crystal, space group, functional, remark, result
B4NP2As, "Pm, No. 6", DFT (LDA), doubtful: the gap is so narrow that the bands may be inverted, reciprocal of the direction-averaged inverse hole effective mass 0.318 m_e
KNa2Ag3SbP, R3m, r²SCAN+D4, -, reciprocal of the direction-averaged inverse hole effective mass 0.298 m_e
GaAgP2Se4S2, "C2, No. 5", optB88-vdW, doubtful, reciprocal of the direction-averaged inverse hole effective mass 0.671 m_e
Y2C3N6, C2/m, GLLB-SC, doubtful, reciprocal of the direction-averaged inverse hole effective mass 2.467 m_e
Al3PAsSb, "C2221, No. 20", r²SCAN+D3(BJ), -, reciprocal of the direction-averaged inverse hole effective mass 0.331 m_e
ZnLiKSe2, "I-4m2, No. 119", DFT-PBEsol, -, reciprocal of the direction-averaged inverse hole effective mass 0.866 m_e; Hill shear modulus 15.97 GPa; isotropic Young's modulus in the Voigt–Reuss–Hill (VRH) scheme 40.61 GPa; elastic stiffness c11 72.87 GPa; elastic stiffness c12 8.59 GPa
Sn2NaRbCl6, "R3, No. 146", DFT-PBEsol, -, reciprocal of the direction-averaged inverse hole effective mass 0.581 m_e; Hill shear modulus 2.27 GPa; isotropic Young's modulus in the Voigt–Reuss–Hill (VRH) scheme 6.44 GPa; elastic stiffness c11 17.40 GPa; elastic stiffness c12 13.57 GPa
AlGa5P4Sb2, "Pmm2, No. 25", DFT-PBEsol, -, reciprocal of the direction-averaged inverse hole effective mass 0.237 m_e; Hill shear modulus 42.65 GPa; isotropic Young's modulus in the Voigt–Reuss–Hill (VRH) scheme 106.7 GPa; ν (Hill average) 0.251; calculated Vickers hardness (empirical relation) 6.440 GPa
Sc2CdO4, R3m, DFT (r2SCAN), doubtful: two programs disagree under PBEsol, reciprocal of the direction-averaged inverse hole effective mass 1.658 m_e
CaSrNBr, "R-3m, No. 166", AM05, doubtful, reciprocal of the direction-averaged inverse hole effective mass 2.335 m_e
PtLa2O2, "I4/mmm, No. 139", WC, -, reciprocal of the direction-averaged inverse hole effective mass 0.356 m_e
BSiAsN4, "R3, No. 146", r²SCAN+rVV10, -, reciprocal of the direction-averaged inverse hole effective mass 1.301 m_e